Calculated properties

CdSbS2Br (space group C2/m) | DFT (r2SCAN) | elastic constant C44: 18.4 GPa | elastic constant C55: 18.5 GPa | elastic constant C66: 24.8 GPa | elastic constant C15: 2.7 GPa | elastic constant C25: 3.3 GPa | elastic constant C35: -0.4 GPa
K2Cu2MnCl6 (space group C2/m) | r2SCAN+U+rVV10 shifted to the HSE06 gap | refractive index extrapolated to infinite wavelength: 1.78 | electronic part of the relative permittivity (εel): 3.16 | refractive index at 589 nm: 1.82 | optical birefringence (λ → ∞): 0.046 | birefringence (λ = 589 nm): 0.047 | Abbe no.: 26